Simulation summary

A defect pair of boron on the nitrogen site and nitrogen on the boron site (B$_{N}$–N$_{B}$) in h-BN (P6$_{3}$/mmc, No. 194) (at the measured lattice, charge 0, atom: B with 2 N at 1.34 to 1.44 Å and 1 B at 1.67 Å, 1.1 Å from the defect) was studied in HSE06 ΔSCF on r2SCAN geometries (remark: such values missed their lab check, which had only other elements), where its B 1s core-level shift relative to the perfect crystal equals -1.72 eV.